DFT results

Formula  System  Method  Shortest bond length from Ba to the ligand's carbonyl O [Å]  Longest bond length from Ba to the ligand's carbonyl O [Å]  Shortest Ba–O_w bond distance [angstrom]  Maximum Ba–O(water) bond length [angstrom]  Ba–O distance to the hydroxido ligand [angstrom]
neutral complex [Ba(C5H7O2)(OH)(H2O)7] in water  distorted bicapped square antiprismatic, singlet, ligand bound by 2 carbonyl O; ligand, in any protonation state: acetylacetonate  B3LYP-D4/C-PCM with no outer waters  2.695  2.816  2.840  2.953  3.362